compound & system & method & remark & result \\
\hline
H atom transfer from adsorbed SiHI2 to the Si-terminated TaSi2(10-12) surface, leaving SiI2* & - & harmonic transition-state theory on rev-vdW-DF2 & this method missed its lab check on barriers & log10 of the forward rate constant in s⁻¹ at 200 °C 11.0; log10 of the forward rate constant in s⁻¹ at 300 °C 11.3; log10 of the forward rate constant in s⁻¹ at 400 °C 11.6; log10 of the reverse reaction rate per site in s⁻¹ at unit coverages and 300 °C 10.2 \\
the reaction MoCl2* → MoCl* + Cl* on Mo(110) precovered with 6.2 I per nm² & 1.12 nm² cell & harmonic transition-state theory on RPBE//rev-vdW-DF2 & - & log10 of the forward rate constant in s⁻¹ at 200 °C 8.0; log10 of the forward rate constant in s⁻¹ at 300 °C 8.8; log10 of the forward rate constant in s⁻¹ at 400 °C 9.3; log10 of the reverse reaction rate per site in s⁻¹ at unit coverages and 300 °C 5.1 \\
loss of one N atom from adsorbed NH2N to the Ru(10-11) surface, leaving NH2* and N* & - & harmonic transition-state theory on rev-vdW-DF2 & this method missed its lab check on barriers & log10 of the forward rate constant in s⁻¹ at 200 °C 7.0; log10 of the forward rate constant in s⁻¹ at 300 °C 7.9; log10 of the forward rate constant in s⁻¹ at 400 °C 8.6; log10 of the reverse reaction rate per site in s⁻¹ at unit coverages and 300 °C -7.2 \\
decomposition of adsorbed Al(C2H5)I to adsorbed AlI and adsorbed C2H5 on Al/Sc-terminated Al3Sc(111) & - & harmonic transition-state theory on optB88-vdW//rev-vdW-DF2 & the same calculation in rev-vdW-DF2 missed its lab check on barriers & log10 of the forward rate constant in s⁻¹ at 200 °C -0.3; log10 of the forward rate constant in s⁻¹ at 300 °C 1.8; log10 of the forward rate constant in s⁻¹ at 400 °C 3.2; log10 of the reverse reaction rate per site in s⁻¹ at unit coverages and 300 °C 6.0 \\
reaction Ir(CH2CHCH2)2* + O* → Ir(CH2CHCH2)* + CH2CH(CH2)O* on the Ir(111) surface & - & harmonic transition-state theory on rev-vdW-DF2 & this method missed its lab check on barriers; the barrier may be far too high, as the path may not begin at the reactant's lowest pose; only an estimate, as no saddle converged & log₁₀(k_1/s⁻¹), forward step, per site with θ = 1 for each adsorbed reactant, T = 200 °C -7.1; log₁₀(k_1/s⁻¹), forward step, per site with θ = 1 for each adsorbed reactant, T = 300 °C -3.6; log₁₀(k_1/s⁻¹), forward step, per site with θ = 1 for each adsorbed reactant, T = 400 °C -1.1; log10 of the reverse reaction rate per site in s⁻¹ at unit coverages and 300 °C -1.7 \\
loss of one H atom from adsorbed BHCl2 to the Cu(111) surface, leaving BCl2* and H* & - & harmonic transition-state theory on RPBE//rev-vdW-DF2 & the reactant is unbound in this method, so this means little & log10 of the forward rate constant in s⁻¹ at 200 °C 8.9; log10 of the forward rate constant in s⁻¹ at 300 °C 9.8; log10 of the forward rate constant in s⁻¹ at 400 °C 10.4 \\
elementary step TiI3* → TiI2* + I* at the Si/Ti-terminated (0001) surface of Ti5Si3 & - & harmonic transition-state theory on rev-vdW-DF2 & this method missed its lab check on barriers; the saddle is mainly another motion than the bond's breaking & log10 of the forward rate constant in s⁻¹ at 200 °C 11.8; log10 of the forward rate constant in s⁻¹ at 300 °C 11.9; log10 of the forward rate constant in s⁻¹ at 400 °C 12.0 \\
Ni(111): cyclo[CH2CH2CH2CH2CH2CH]* → cyclo[CH2CH2CH2CH2CHCH]* + H* & - & harmonic transition-state theory on rev-vdW-DF2 & this method missed its lab check on barriers & log10 of the forward rate constant in s⁻¹ at 200 °C 10.2; log10 of the forward rate constant in s⁻¹ at 300 °C 10.7; log10 of the forward rate constant in s⁻¹ at 400 °C 11.0; log10 of the reverse reaction rate per site in s⁻¹ at unit coverages and 300 °C 6.6 \\
elementary step RuH(PF3)2* → Ru(PF3)2* + H* on the Ru/Si-terminated (110) surface of RuSi in the CsCl structure type & - & harmonic transition-state theory on optB88-vdW//rev-vdW-DF2 & the same calculation in rev-vdW-DF2 missed its lab check on barriers & log10 of the forward rate constant in s⁻¹ at 200 °C 7.2; log10 of the forward rate constant in s⁻¹ at 300 °C 8.3; log10 of the forward rate constant in s⁻¹ at 400 °C 9.0; log10 of the reverse reaction rate per site in s⁻¹ at unit coverages and 300 °C 9.9 \\
surface step HI* + O* → OH* + I* over Al/Ir-terminated IrAl(110) & - & harmonic transition-state theory on rev-vdW-DF2 & this method missed its lab check on barriers & log₁₀(k_1/s⁻¹), forward step, per site with θ = 1 for each adsorbed reactant, T = 200 °C 13.0; log₁₀(k_1/s⁻¹), forward step, per site with θ = 1 for each adsorbed reactant, T = 300 °C 13.0; log₁₀(k_1/s⁻¹), forward step, per site with θ = 1 for each adsorbed reactant, T = 400 °C 13.0; log10 of the reverse reaction rate per site in s⁻¹ at unit coverages and 300 °C 2.0 \\
CH2NH(ads) → CH2(ads) + NH(ads) on Rh(111) & - & harmonic transition-state theory on rev-vdW-DF2 & this method missed its lab check on barriers & log10 of the forward rate constant in s⁻¹ at 200 °C 0.2; log10 of the forward rate constant in s⁻¹ at 300 °C 2.6; log10 of the forward rate constant in s⁻¹ at 400 °C 4.3; log10 of the reverse reaction rate per site in s⁻¹ at unit coverages and 300 °C -1.1; log10 of the reactive sticking probability at 300 °C -0.7 \\
H atom transfer from adsorbed CH3O to the Si-terminated Mo3Si(110) surface, leaving HCHO* & - & harmonic transition-state theory on r2SCAN+rVV10//rev-vdW-DF2 & the same calculation in rev-vdW-DF2 missed its lab check on barriers & log10 of the forward rate constant in s⁻¹ at 200 °C 0.6; log10 of the forward rate constant in s⁻¹ at 300 °C 2.6; log10 of the forward rate constant in s⁻¹ at 400 °C 4.0; log10 of the reverse reaction rate per site in s⁻¹ at unit coverages and 300 °C 9.9 \\
reaction (EtCp)* → cyclo[C(CHCH3)CHCHCHCH]* + H* on Ni-terminated δ-Ni2Si(100) (axes b < a < c) & - & harmonic transition-state theory on optB88-vdW//rev-vdW-DF2 & the same calculation in rev-vdW-DF2 missed its lab check on barriers & log10 of the forward rate constant in s⁻¹ at 200 °C 7.2; log10 of the forward rate constant in s⁻¹ at 300 °C 8.1; log10 of the forward rate constant in s⁻¹ at 400 °C 8.9; log10 of the reverse reaction rate per site in s⁻¹ at unit coverages and 300 °C 7.3 \\
dissociation of adsorbed CH3NH2 into CH3NH* and H* on Si-terminated t-WSi2(112) (tetragonal) & - & harmonic transition-state theory on rev-vdW-DF2 & this method missed its lab check on barriers & log10 of the forward rate constant in s⁻¹ at 200 °C 5.2; log10 of the forward rate constant in s⁻¹ at 300 °C 6.5; log10 of the forward rate constant in s⁻¹ at 400 °C 7.4; log10 of the reverse reaction rate per site in s⁻¹ at unit coverages and 300 °C -0.2; log10 of the reactive sticking probability at 300 °C -0.2 \\
SiIOCH(CH2N(CH3)2)(CH3)* → dmap* + SiI* on Si-terminated NiSi2(111) & dmap: 1-dimethylamino-2-propoxide & harmonic transition-state theory on optB88-vdW//rev-vdW-DF2 & the same calculation in rev-vdW-DF2 missed its lab check on barriers & log10 of the forward rate constant in s⁻¹ at 200 °C 9.8; log10 of the forward rate constant in s⁻¹ at 300 °C 10.3; log10 of the forward rate constant in s⁻¹ at 400 °C 10.7; log10 of the reverse reaction rate per site in s⁻¹ at unit coverages and 300 °C 7.3 \\
bond scission in SiH2Cl2* yielding SiHCl2* + H* on Si-terminated TiSi(210) (axes chosen so that b < c < a) & - & harmonic transition-state theory on rev-vdW-DF2 & this method missed its lab check on barriers; it probably has a faster way to split & log10 of the forward rate constant in s⁻¹ at 200 °C 13.0; log10 of the forward rate constant in s⁻¹ at 300 °C 13.1; log10 of the forward rate constant in s⁻¹ at 400 °C 13.1; log10 of the reverse reaction rate per site in s⁻¹ at unit coverages and 300 °C 11.2; log10 of the reactive sticking probability at 300 °C 0.0 \\
Br atom transfer from adsorbed SiH3Br to the Si-terminated NbSi2(10-12) surface, leaving SiH3* & - & harmonic transition-state theory on rev-vdW-DF2 & this method missed its lab check on barriers; it probably has a faster way to split & log10 of the forward rate constant in s⁻¹ at 200 °C 11.5; log10 of the forward rate constant in s⁻¹ at 300 °C 11.7; log10 of the forward rate constant in s⁻¹ at 400 °C 11.8; log10 of the reverse reaction rate per site in s⁻¹ at unit coverages and 300 °C 5.3; log10 of the reactive sticking probability at 300 °C 0.0 \\
surface reaction AlH(CH3)2Cl(ads) + Rh(CO)2(ads) → Al(CH3)2Cl(ads) + RhH(CO)2(ads) on Al/Rh-terminated RhAl(110) & - & harmonic transition-state theory on rev-vdW-DF2 & this method missed its lab check on barriers; a bond is so stretched that an adsorbate may be little more than its pieces; the saddle has no imaginary mode on a rigid slab; the barrier may be far too high, as the path may not begin at the reactant's lowest pose & log₁₀(k_1/s⁻¹), forward step, per site with θ = 1 for each adsorbed reactant, T = 200 °C 2.6; log₁₀(k_1/s⁻¹), forward step, per site with θ = 1 for each adsorbed reactant, T = 300 °C 4.3; log₁₀(k_1/s⁻¹), forward step, per site with θ = 1 for each adsorbed reactant, T = 400 °C 5.5 \\
SiClF3* -> SiF3* + Cl* on IrSi(011) with Si termination, in the b < a < c setting & - & harmonic transition-state theory on optB88-vdW//rev-vdW-DF2 & the same calculation in rev-vdW-DF2 missed its lab check on barriers & log10 of the forward rate constant in s⁻¹ at 200 °C 5.3; log10 of the forward rate constant in s⁻¹ at 300 °C 6.4; log10 of the forward rate constant in s⁻¹ at 400 °C 7.3; log10 of the reverse reaction rate per site in s⁻¹ at unit coverages and 300 °C -5.6; log10 of the reactive sticking probability at 300 °C -6.1 \\
scission of surface-bound CHCHCHCH into surface-bound CHCHCH and CH on the Al termination of θ-CuAl2(001) & - & harmonic transition-state theory on rev-vdW-DF2 & this method missed its lab check on barriers & log10 of the forward rate constant in s⁻¹ at 200 °C 2.2; log10 of the forward rate constant in s⁻¹ at 300 °C 4.1; log10 of the forward rate constant in s⁻¹ at 400 °C 5.5; log10 of the reverse reaction rate per site in s⁻¹ at unit coverages and 300 °C -1.9 \\
dissociation of adsorbed SiBr2I2 into SiBrI2* and Br* on Si-terminated t-MoSi2(112) (tetragonal) & - & harmonic transition-state theory on optB88-vdW//rev-vdW-DF2 & the same calculation in rev-vdW-DF2 missed its lab check on barriers; an adsorbate has partly split; the barrier may be far too high, as the path may not begin at the reactant's lowest pose; the saddle is mainly another motion than the bond's breaking & log10 of the forward rate constant in s⁻¹ at 200 °C -2.1; log10 of the forward rate constant in s⁻¹ at 300 °C 0.4; log10 of the forward rate constant in s⁻¹ at 400 °C 2.2 \\
reaction Ti(N(CH3)2)2* + H* → Ti(N(CH3)2)* + HN(CH3)2* on Al-terminated γ-TiAl(110) & - & harmonic transition-state theory on r2SCAN+rVV10//rev-vdW-DF2 & the same calculation in rev-vdW-DF2 missed its lab check on barriers; the energy of spin polarization is rev-vdW-DF2's; the saddle is only one stage's, and another may be higher; DFT didn't follow the whole path; the slab's lower magnetic state isn't used & log₁₀(k_1/s⁻¹), forward step, per site with θ = 1 for each adsorbed reactant, T = 200 °C -5.5; log₁₀(k_1/s⁻¹), forward step, per site with θ = 1 for each adsorbed reactant, T = 300 °C -2.1; log₁₀(k_1/s⁻¹), forward step, per site with θ = 1 for each adsorbed reactant, T = 400 °C 0.3; log10 of the reverse reaction rate per site in s⁻¹ at unit coverages and 300 °C 9.5 \\
elementary step CoH(PF3)* → Co(PF3)* + H* at the Co/Si-terminated (100) surface of CoSi & - & harmonic transition-state theory on RPBE//rev-vdW-DF2 & - & log10 of the forward rate constant in s⁻¹ at 200 °C 8.4; log10 of the forward rate constant in s⁻¹ at 300 °C 9.3; log10 of the forward rate constant in s⁻¹ at 400 °C 9.9; log10 of the reverse reaction rate per site in s⁻¹ at unit coverages and 300 °C 13.1 \\
elementary step Ta(NH)F3(ad) → TaF3(ad) + NH(ad) on ε-TaN(10-11) terminated by N atoms & - & harmonic transition-state theory on rev-vdW-DF2 & this method missed its lab check on barriers; the saddle has no imaginary mode on a rigid slab & log10 of the forward rate constant in s⁻¹ at 200 °C 5.8; log10 of the forward rate constant in s⁻¹ at 300 °C 7.1; log10 of the forward rate constant in s⁻¹ at 400 °C 7.9; log10 of the reverse reaction rate per site in s⁻¹ at unit coverages and 300 °C 8.1 \\
SiCl3N(CH3)2* → SiCl2N(CH3)2* + Cl* on C49 TiSi2(021) (Si-terminated, a < c < b setting) & - & harmonic transition-state theory on RPBE//rev-vdW-DF2 & the reactant is unbound in this method, so this means little & log10 of the forward rate constant in s⁻¹ at 200 °C -0.1; log10 of the forward rate constant in s⁻¹ at 300 °C 1.9; log10 of the forward rate constant in s⁻¹ at 400 °C 3.4 \\
H atom transfer from adsorbed CNH to the Al-terminated RuAl(100) surface, leaving CN* & - & harmonic transition-state theory on optB88-vdW//rev-vdW-DF2 & the same calculation in rev-vdW-DF2 missed its lab check on barriers; a much lower path may exist & log10 of the forward rate constant in s⁻¹ at 200 °C 0.3; log10 of the forward rate constant in s⁻¹ at 300 °C 2.7; log10 of the forward rate constant in s⁻¹ at 400 °C 4.4; log10 of the reverse reaction rate per site in s⁻¹ at unit coverages and 300 °C -3.4 \\
CO* → C* + O* on Co/Si-terminated CoSi2(110) & - & harmonic transition-state theory on optB88-vdW//rev-vdW-DF2 & the same calculation in rev-vdW-DF2 missed its lab check on barriers; a much lower path may exist & log10 of the forward rate constant in s⁻¹ at 200 °C -9.5; log10 of the forward rate constant in s⁻¹ at 300 °C -5.8; log10 of the forward rate constant in s⁻¹ at 400 °C -3.2; log10 of the reverse reaction rate per site in s⁻¹ at unit coverages and 300 °C -6.0; log10 of the reactive sticking probability at 300 °C -7.1 \\
the reaction Al(CH3CH(CH3)O)Cl* → Al(CH3CH(CH3)O)* + Cl* on Al-terminated Al3Ti(110) & - & harmonic transition-state theory on r2SCAN+rVV10//rev-vdW-DF2 & the same calculation in rev-vdW-DF2 missed its lab check on barriers & log10 of the forward rate constant in s⁻¹ at 200 °C 2.1; log10 of the forward rate constant in s⁻¹ at 300 °C 3.9; log10 of the forward rate constant in s⁻¹ at 400 °C 5.2; log10 of the reverse reaction rate per site in s⁻¹ at unit coverages and 300 °C 11.3 \\
the reaction CH2CH* → CH2C* + H* on Sc/Si-terminated ScSi(010) (axes c < a < b) & - & harmonic transition-state theory on RPBE//rev-vdW-DF2 & - & log10 of the forward rate constant in s⁻¹ at 200 °C 2.3; log10 of the forward rate constant in s⁻¹ at 300 °C 4.2; log10 of the forward rate constant in s⁻¹ at 400 °C 5.5; log10 of the reverse reaction rate per site in s⁻¹ at unit coverages and 300 °C 5.9 \\
reaction MoHCp2* → MoH(Cp)* + (Cp)* on Mo/N-terminated β-Mo2N(001) & - & harmonic transition-state theory on RPBE//rev-vdW-DF2 & no saddle, as the path falls straight to the products & log10 of the forward rate constant in s⁻¹ at 200 °C 13.0; log10 of the forward rate constant in s⁻¹ at 300 °C 13.0; log10 of the forward rate constant in s⁻¹ at 400 °C 13.0; log10 of the reverse reaction rate per site in s⁻¹ at unit coverages and 300 °C 8.2 \\
SiO* → O* + Si* on Ni/Si-terminated NiSi(111) & - & harmonic transition-state theory on r2SCAN+rVV10//rev-vdW-DF2 & the same calculation in rev-vdW-DF2 missed its lab check on barriers & log10 of the forward rate constant in s⁻¹ at 200 °C -1.6; log10 of the forward rate constant in s⁻¹ at 300 °C 1.1; log10 of the forward rate constant in s⁻¹ at 400 °C 2.9; log10 of the reverse reaction rate per site in s⁻¹ at unit coverages and 300 °C -0.3; log10 of the reactive sticking probability at 300 °C 0.0 \\
the reaction Co(EtCp)* + O* → Co(cyclo[C(CHCH3)CHCHCHCH])* + OH* on Co(0001) & - & harmonic transition-state theory on optB88-vdW//rev-vdW-DF2 & the same calculation in rev-vdW-DF2 missed its lab check on barriers & log₁₀(k_1/s⁻¹), forward step, per site with θ = 1 for each adsorbed reactant, T = 200 °C 2.7; log₁₀(k_1/s⁻¹), forward step, per site with θ = 1 for each adsorbed reactant, T = 300 °C 4.5; log₁₀(k_1/s⁻¹), forward step, per site with θ = 1 for each adsorbed reactant, T = 400 °C 5.8; log10 of the reverse reaction rate per site in s⁻¹ at unit coverages and 300 °C 9.4 \\